Computed values

At the r²SCAN level, LiO8 in Cm shows a minimum first-shell distance around Li of 2.030 Å and a longest Li bond length in the first coordination shell of 2.239 Å.